Relaxed structures from a DFT study of these cases:
- Sc in place of one Al atom in the top plane of the Al/Co-terminated CoAl(110) surface
- Sc in place of one Al atom 2.1 Å below the Al/Co-terminated CoAl(110) surface
- Sc in place of one Al atom 4.1 Å below the Al/Co-terminated CoAl(110) surface

They can include metastable forms, forms that only their symmetry keeps from distorting, and reference structures, such as a clean host or a free molecule. Many lattices were held, and may come from another functional. Learned potentials proposed many of the starting structures, and made any amorphous part.

A slab (35 Al, 36 Co and 1 Sc atoms), relaxed in rev-vdW-DF2 with the first 24 atoms held:
72
Lattice="8.509 0 0 -2.8363 8.0223 0 0 0 23.5" pbc="T T F"
Al 0 0 5.5
Co 6.145 0.669 5.5
Al 3.782 1.337 5.5
Co 1.418 2.006 5.5
Al -0.945 2.674 5.5
Co 5.2 3.343 5.5
Al 2.836 4.011 5.5
Co 0.473 4.68 5.5
Al -1.891 5.348 5.5
Co 4.255 6.017 5.5
Al 1.891 6.685 5.5
Co -0.473 7.354 5.5
Co 4.255 0 7.506
Al 1.891 0.669 7.506
Co -0.473 1.337 7.506
Al 5.673 2.006 7.506
Co 3.309 2.674 7.506
Al 0.945 3.343 7.506
Co -1.418 4.011 7.506
Al 4.727 4.68 7.506
Co 2.364 5.348 7.506
Al 0 6.017 7.506
Co -2.364 6.685 7.506
Al 3.782 7.354 7.506
Al -0.002 0.003 9.504
Co 6.144 0.671 9.514
Al 3.783 1.337 9.507
Co 1.418 2.006 9.512
Al 7.562 2.674 9.507
Co 5.201 3.34 9.514
Al 2.838 4.009 9.504
Co 0.474 4.679 9.51
Al 6.618 5.345 9.504
Co 4.254 6.017 9.509
Al 1.89 6.689 9.504
Co -0.474 7.354 9.51
Co 4.255 0.005 11.512
Al 1.895 0.671 11.526
Co 8.033 1.34 11.51
Al 5.673 2.006 11.547
Co 3.312 2.671 11.51
Al 0.942 3.34 11.526
Co 7.09 4.006 11.512
Al 4.729 4.674 11.525
Co 2.365 5.348 11.493
Al 0 6.017 11.521
Co 6.144 6.685 11.493
Al 3.779 7.359 11.525
Co 6.15 0.658 13.543
Co 1.418 2.006 13.507
Co 5.195 3.353 13.543
Al 2.827 4.022 13.503
Co 0.465 4.672 13.503
Al -1.893 5.365 13.505
Co 4.254 6.017 13.498
Al 1.893 6.669 13.505
Co -0.465 7.361 13.503
Al -2.828 8.012 13.503
Al 3.799 1.348 13.563
Al 7.545 2.663 13.563
Co -0.412 1.262 15.438
Co 3.248 2.75 15.438
Co -1.438 4.088 15.431
Co 2.34 5.331 15.438
Co -2.34 6.703 15.438
Co 1.438 7.945 15.431
Al 1.947 0.672 15.656
Al 0.889 3.34 15.656
Al 4.708 4.732 15.657
Al 0 6.016 15.661
Al 3.801 7.302 15.657
Sc 5.672 2.006 15.947

A slab (35 Al, 36 Co and 1 Sc atoms), relaxed in rev-vdW-DF2 with the first 24 atoms held:
72
Lattice="8.509 0 0 -2.8363 8.0223 0 0 0 23.5" pbc="T T F"
Al 0 0 5.5
Co 6.145 0.669 5.5
Al 3.782 1.337 5.5
Co 1.418 2.006 5.5
Al -0.945 2.674 5.5
Co 5.2 3.343 5.5
Al 2.836 4.011 5.5
Co 0.473 4.68 5.5
Al -1.891 5.348 5.5
Co 4.255 6.017 5.5
Al 1.891 6.685 5.5
Co -0.473 7.354 5.5
Co 4.255 0 7.506
Al 1.891 0.669 7.506
Co -0.473 1.337 7.506
Al 5.673 2.006 7.506
Co 3.309 2.674 7.506
Al 0.945 3.343 7.506
Co -1.418 4.011 7.506
Al 4.727 4.68 7.506
Co 2.364 5.348 7.506
Al 0 6.017 7.506
Co -2.364 6.685 7.506
Al 3.782 7.354 7.506
Al 0 0 9.507
Co 6.147 0.67 9.512
Al 3.784 1.332 9.499
Co 1.417 2.004 9.511
Al -0.945 2.676 9.509
Co 5.202 3.342 9.511
Al 2.836 4.011 9.51
Co 0.471 4.681 9.511
Al 6.617 5.347 9.509
Co 4.256 6.019 9.511
Al 1.889 6.691 9.499
Co -0.475 7.353 9.512
Co 4.255 0 11.511
Al 1.894 0.668 11.53
Co 8.036 1.335 11.51
Al 5.675 2.004 11.532
Co 3.32 2.647 11.482
Al 0.946 3.343 11.533
Co -1.418 4.012 11.515
Al 4.727 4.68 11.533
Co 2.353 5.376 11.482
Al -0.002 6.019 11.532
Co -2.363 6.688 11.51
Al 3.779 7.356 11.53
Al 0 0 13.534
Co 6.155 0.672 13.518
Co 1.396 1.956 13.534
Al -0.925 2.669 13.541
Co 5.259 3.322 13.535
Co 0.415 4.701 13.535
Al 6.598 5.355 13.542
Co 4.277 6.067 13.533
Co -0.482 7.351 13.518
Al 3.79 1.323 13.555
Sc 2.837 4.012 13.619
Al 1.883 6.7 13.555
Co 4.255 0.001 15.482
Co -0.461 1.336 15.463
Co -1.417 4.012 15.467
Co 6.135 6.688 15.463
Co 3.338 2.606 15.568
Co 2.336 5.418 15.568
Al 1.886 0.646 15.683
Al 5.698 1.992 15.679
Al 0.944 3.342 15.709
Al 4.73 4.682 15.707
Al -0.025 6.032 15.679
Al 3.788 7.378 15.682

A slab (35 Al, 36 Co and 1 Sc atoms), relaxed in rev-vdW-DF2 with the first 24 atoms held:
72
Lattice="8.509 0 0 -2.8363 8.0223 0 0 0 23.5" pbc="T T F"
Al 0 0 5.5
Co 6.145 0.669 5.5
Al 3.782 1.337 5.5
Co 1.418 2.006 5.5
Al -0.945 2.674 5.5
Co 5.2 3.343 5.5
Al 2.836 4.011 5.5
Co 0.473 4.68 5.5
Al -1.891 5.348 5.5
Co 4.255 6.017 5.5
Al 1.891 6.685 5.5
Co -0.473 7.354 5.5
Co 4.255 0 7.506
Al 1.891 0.669 7.506
Co -0.473 1.337 7.506
Al 5.673 2.006 7.506
Co 3.309 2.674 7.506
Al 0.945 3.343 7.506
Co -1.418 4.011 7.506
Al 4.727 4.68 7.506
Co 2.364 5.348 7.506
Al 0 6.017 7.506
Co -2.364 6.685 7.506
Al 3.782 7.354 7.506
Al 8.505 0.002 9.514
Co 6.147 0.672 9.516
Al 3.782 1.34 9.514
Co 1.418 2.006 9.517
Al 7.563 2.672 9.514
Co 5.198 3.339 9.516
Al 2.84 4.01 9.514
Co 0.484 4.65 9.484
Al 6.61 5.345 9.509
Co 4.254 6.017 9.518
Al 1.899 6.688 9.509
Co -0.484 7.383 9.484
Co 4.28 0.047 11.535
Co 8.029 1.334 11.529
Al 5.673 2.006 11.544
Co 3.316 2.677 11.529
Co 7.065 3.964 11.535
Al 4.743 4.674 11.545
Co 2.419 5.33 11.535
Co 6.09 6.704 11.535
Al 3.766 7.359 11.545
Al 1.883 0.686 11.552
Al 0.953 3.325 11.552
Sc 0 6.017 11.565
Co 6.145 0.674 13.539
Co 5.2 3.338 13.539
Co 4.255 6.017 13.539
Al 8.501 0.004 13.562
Al 3.782 1.343 13.562
Co 1.418 2.006 13.552
Al 7.563 2.668 13.562
Al 2.844 4.008 13.562
Co 0.487 4.644 13.608
Al 6.607 5.344 13.58
Al 1.902 6.69 13.58
Co -0.487 7.39 13.608
Co 4.249 0.008 15.492
Co 8.034 1.336 15.484
Co 3.311 2.675 15.484
Co -1.413 4.003 15.492
Co 2.368 5.34 15.492
Co 6.141 6.694 15.492
Al 1.884 0.685 15.723
Al 5.672 2.006 15.686
Al 0.952 3.327 15.723
Al 4.732 4.678 15.681
Al 0 6.017 15.708
Al 3.777 7.355 15.681
